## charge-compensated Nd-doped tetragonal ZrO$_{2}$ (P42/nmc) with Nd on 6.25% of cation sites and vacancies on 1.56% of O sites, clamped to the polar phase's (001) plane at 0% biaxial strain, in its own lowest orientation, one quasi-random Zr30Nd2O63 cell
HSE06 on r²SCAN+rVV10 geometries results
remark: not checked against measurements; 4f levels left out
theoretical energy gap (counting any defect levels): 5.6 eV

## B1-phase AlN with Ca occupying 16.7% and Ge occupying 16.7% of cation sites, stress-free, one quasi-random Al32Ca8Ge8N48 cell
HSE06 on r²SCAN+rVV10 geometries results
remark: this method missed its lab check
theoretical energy gap (counting any defect levels): 3.1 eV

## wurtzite GaN with Zn on 16.7% of the cation sites and Ti on 16.7% of the cation sites, (0001) film at 0% biaxial strain, one quasi-random Ga32Zn8Ti8N48 cell, uniform polarization reversal through the layered hexagonal structure
HSE06 on r²SCAN+rVV10 geometries results
theoretical energy gap (at the transition state): 2.3 eV

## (Be, Si) co-doped layered hexagonal AlN with 16.7% Be and 16.7% Si on the cation sites, layers held flat, stress-free, one quasi-random Al32Be8Si8N48 cell
HSE06 on r²SCAN+rVV10 geometries results
remark: this method missed its lab check
theoretical energy gap (counting any defect levels): 4.2 eV

## antipolar orthorhombic Pbca Hf$_{0.5}$Zr$_{0.5}$O$_{2}$ with cation fractions of 3.12% barium and 6.25% tantalum, stress-free, one quasi-random Zr15Hf14Ta2BaO64 cell
PBEsol results
remark: not checked against measurements
theoretical energy gap (counting any defect levels): 3.2 eV

## vacancy-compensated, anion-doped Pca2₁ HfO$_{2}$ with C on 3.12% of anion sites and 3.12% of O sites empty, stress-free, Hf32C2O60 cell
LDA results
remark: not checked against measurements
theoretical energy gap (counting any defect levels): 0.8 eV

## a bilayer of boron phosphide on WSSe (S-W-Se from the bottom) in AbA Bc stacking, sites lettered from the bottom, anions in capitals, strained to a common lattice
optB86b-vdW results
remark: not checked against measurements
theoretical energy gap: 0.8 eV

## cubic zinc-blende AlN with 4.17% of the cations substituted by Ga and 4.17% by Y, stress-free, one quasi-random Al44Ga2Y2N48 cell
HSE06 on r²SCAN+rVV10 geometries results
remark: this method missed its lab check
theoretical energy gap (counting any defect levels): 4.4 eV

## wurtzite Al0.75Sc0.25N with Zr on 6.25% of the cation sites and compensating vacancies on 2.08% of the cation sites, (0001) film at -3% biaxial strain, one quasi-random Al32Sc12Zr3N48 cell, lowest unconstrained path found for polarization reversal in 48 formula units
HSE06 on r²SCAN+rVV10 geometries results
theoretical energy gap (at the transition state): 3.6 eV

## antipolar Pbca phase of HfO$_{2}$ with Ca substituted on 6.25% of the cation sites and 3.12% of the O sites vacant for charge compensation, clamped to the polar phase's (111) plane at +2% biaxial strain, in its own lowest orientation, one quasi-random Hf30Ca2O62 cell
r²SCAN+rVV10 results
remark: not checked against measurements
theoretical energy gap (counting any defect levels): 4.1 eV

## polar orthorhombic (Pca21) ZrO2 with Mg on 6.25% of the cation sites and W on 6.25% of the cation sites, stress-free, one quasi-random Zr28Mg2W2O64 cell
LDA results
remark: not checked against measurements
theoretical energy gap (counting any defect levels): 2.6 eV

## Zn-doped rock-salt CaO (1 Zn replacing Ca in 16 formula units), stress-free, space group I4mm
DD-PBE0 on r²SCAN+rVV10 geometries results
remark: not checked against measurements; functionals give different space groups
theoretical energy gap: 6.3 eV